First-principles data

1. reaction Al(CH3)3* → Al(CH3)2* + CH3* on Al/Ni-terminated NiAl(110) precovered with 7.5 CH3 per nm², simulation cell of 0.94 nm² in the surface plane: rev-vdW-DF2 (remark: the barrier may be too high, as the path starts above the reactants' lowest state; the saddle has no imaginary mode on a rigid slab) aluminum-carbon distance in the activated complex (bond being broken) 2.19 angstrom, net charge on the adsorbate at the saddle point (Bader partitioning) -0.18 e, change in forward activation energy on including zero-point energy 0.05 eV
2. amorphous InGaZnO4, O atom (neighbours Zn at 1.86 Å (which has 3 O), Ga at 1.87 Å (4 O), Ga at 1.91 Å (4 O); 2.46 Å from the defect) at an O vacancy (charge 0; the missing O was bonded to 2 Ga and 2 Zn; nearest metals Ga at 1.4 Å, Zn at 1.6 Å, Zn at 2.3 Å, Ga at 2.4 Å and Zn at 3.5 Å): DFT (r2SCAN) (remark: such values missed their lab check; a learned potential made the glass) ¹⁷O NMR quadrupolar coupling parameter C_Q 5.01 MHz, EFG asymmetry parameter η 0.10
3. low quartz (SiO2), point defect H_i, charge +1, C1 symmetry, local vibrational mode: the 2nd highest of 2, a bend or wag of H across its bond to O: DFT (r2SCAN) (remark: may depend on the cell's size and k-points) wave number within the harmonic approximation 1317 1/cm, harmonic vibrational frequency with ¹⁸O substituted for ¹⁶O at an O site 1.00 Å from the defect H atom 1311 1/cm
4. gas-phase reaction Si(SiMe3)(NMe2)3 → Si(NMe2)3 + SiMe3: PBE0-D3(BJ) bond dissociation enthalpy (BDE) at 298 K 315.5 kJ/mol, ΔS_rxn at 298 K and 1 bar 200 J/(mol K)
5. ε-NiIn (space group P6/mmm): DFT-PBEsol (remark: not checked against measurements) total Fermi surface area, summed over both spins 23.6 Å⁻², vF (Fermi-surface average) 6.88 ×10⁵ m/s, DOS at EF 0.436 states/(eV atom)
6. the gas-phase reaction BCl2(NH2) → BCl2 + NH2: PBE0-D3(BJ) (remark: not checked against measurements) bond dissociation enthalpy (BDE) at 298 K 553.6 kJ/mol, ΔS_rxn at 298 K and 1 bar 171 J/(mol K)
7. the reaction C2H5* → CH3CH* + H* on Al/Ir-terminated IrAl(110): RPBE//rev-vdW-DF2 (remark: not checked against measurements) reaction energy for separately adsorbed reactants and products 0.00 eV
8. SiH3(OH)(g) dissociating to SiH3(g) and OH(g): ωB97M-V//ωB97X-D3(BJ) (remark: not checked against measurements) dissociation energy at 0 K 5.26 eV
9. P21/c ZrO2 with 6.25% of the cations replaced by Pb, charge-balanced by O vacancies at 3.12% site concentration, fully relaxed Zr30Pb2O62 supercell, one special quasi-random structure: r2SCAN+rVV10 average Bader charge per Pb atom 1.35 e, average Bader charge per Zr atom 2.67 e, average Bader charge per O atom -1.34 e
10. amorphous gallium-zinc oxide (5:1 Ga:Zn), O atom (bonded to 3 Ga at 1.86 to 1.92 Å) (the highest in coupling of 3 such), melt-quench model no. 2, without defects: DFT (r2SCAN) (remark: such values missed their lab check; a learned potential made the glass) ¹⁷O NMR quadrupolar coupling parameter C_Q 6.16 MHz, EFG asymmetry parameter η 0.44
11. Cu (space group Fm-3m), free-standing 0.45 nm diameter [100] nanowire, 5 atoms per repeat: RPBE on rescaled r2SCAN geometries DOS at EF 0.316 states/(eV atom)
12. the reaction Al(N(CH3)2)(acac)* → Al(acac)* + N(CH3)2* on Al/Rh-terminated RhAl(110), acac: acetylacetonate: optB88-vdW//rev-vdW-DF2 (remark: the same calculation in rev-vdW-DF2 missed its lab check) ETS − EIS, with the adsorbed reactant as initial state 1.08 eV
13. gaseous InCl2(OtBu), name: (tert-butoxo)dichloroindium: binary-encounter-Bethe (BEB) theory on Hartree-Fock orbitals with an ωB97M-V threshold (remark: not checked against measurements) total electron-impact ionization cross section at the peak 20.9 Å², electron energy at the peak of the ionisation cross section 79 eV
14. F/Si(100)-(2×1) with F-Si-Si-F dimers, etch step (*Si)2SnF2 + HF(g) → (*Si)SnF3 + *SiH (HF breaking the Sn-Si back bond; once the site has reacted with 1 F2; Sn in place of the reacting Si atom), periodic slab with a lateral area of 1.18 nm²: HSE06-D3(BJ)//r2SCAN+rVV10 with a ωB97M-V cluster correction (remark: r2SCAN+rVV10 missed its lab check on barriers) energy barrier from the adsorbed reactants to the transition state 1.86 eV, E(TS) − E(separated reactants) 1.47 eV, reverse activation barrier 1.55 eV
15. tetragonal (P42/nmc) ZrO2 with Mg on 3.12% of the cation sites and compensating vacancies on 1.56% of the O sites, clamped to the polar phase's (001) plane at -1% biaxial strain, in its own lowest orientation, one quasi-random Zr31MgO63 cell: DFT (LDA) (remark: the same calculation in r2SCAN+rVV10 missed its lab check) mean static k value at fixed strain 38.4, strain-clamped static relative permittivity normal to the film, fourfold axis perpendicular to the film normal 48.9, smallest eigenvalue of the static εr tensor at zero strain change 20.6, intermediate principal component of the static permittivity tensor (clamped) 45.0, highest principal component of the static clamped-strain permittivity 49.6
16. 4H-SiC, point defect Ca_C, 2b site, CN = 4 (Si), d_avg = 1.88 Å: hybrid DFT (HSE06) (remark: a charge may not be stable) 0–0 transition energy for hole capture starting from charge state +1 1.62 eV, lattice relaxation energy for hole capture by the +1 charge state 0.36 eV, avg. phonon energy (h⁺ capture at q = +1) 74 meV, lower bound to the Huang-Rhys S factor for hole capture at a centre in charge state +1 4.8, classical barrier for nonradiative hole capture in charge state +1 1.13 eV, vertical emission energy for radiative hole capture by the +1 state 1.27 eV
17. gaseous GeMeF, name: fluoro(methyl)germanium: ωB97M-V//ωB97X-D3(BJ) cation relaxation energy (E_relaxed − E_neutral geometry) -0.27 eV, E(anion//anion) − E(anion//neutral) -0.12 eV
18. BH3 adsorbed on bare CoSi2(111), ending in a Si-Co-Si trilayer, coverage 0.91 per nm², intact: rev-vdW-DF2 shortest interfacial H-Co bond, adsorbate H to substrate Co 1.60 angstrom
19. a-HfO2 (6.7 OH/nm²), Si atom (in Cl3Si; bonded to 3 Cl, and to O of the surface) of reacted SiCl4 (split into Cl3Si (on O) and Cl (on Hf)), θ = 0.84 nm⁻²: r2SCAN ΔSCF on r2SCAN+rVV10 geometries (remark: its lab check passed, but had no case like this; one small patch, and a learned potential made the glass; other products may be lower) Si 2p3/2 core-electron binding energy (CEBE) from the adsorbate-free substrate's vacuum level on a scale anchored to one measured line 108.03 eV
20. amorphous In2O3, O atom (bonded to 4 In; 3.05 Å from the defect) at interstitial H (charge -1; as H on metal; nearest metals In at 1.9 Å, In at 2.0 Å, In at 2.9 Å, In at 3.1 Å and In at 3.1 Å): HSE06 on r2SCAN geometries (remark: such values missed their lab check; a learned potential made the glass; usually not the lowest form at this charge) ¹⁷O NMR quadrupolar coupling parameter C_Q 2.63 MHz
21. wurtzite AlN containing 8.33 at.% lutetium relative to total cations, fully relaxed Al44Lu4N48 supercell, one special quasi-random structure: r2SCAN+rVV10 stiffened longitudinal acoustic velocity along c 9.41 km s⁻¹
22. gas-phase ion-pair formation e⁻ + MoCpBr2 → MoCpBr⁺ + Br⁻ + e⁻: r2SCAN-D4//ωB97X-D3(BJ) (remark: not checked against measurements) reaction threshold energy from thermochemistry at 0 K 6.62 eV
23. hydroxylated α-Al2O3(0001) (15.3 bridging OH/nm²), O atom (in a molecule with no bond to the surface; bonded to C; accepting 2 H bonds from O) of intact adsorbed acetylacetone (enol), θ = 0.73 nm⁻²: r2SCAN on r2SCAN+rVV10 geometries (remark: less sure, as electrons probably drifted into a level that the hole pulls down) O Bader charge (core-hole state, incl. hole charge) -0.72 e, Bader electron gain ΔN of the adsorbate in response to core ionization (overestimates the transferred charge) 0.14
24. fluorite CaF2, point defect Mg_i: hybrid DFT (HSE06) (remark: a lower state may be missing; the guest may have taken a host atom's site; the carriers may be the host's own; a further charge may be stable; this method missed its lab check) lowest thermodynamically stable charge state 0.00 e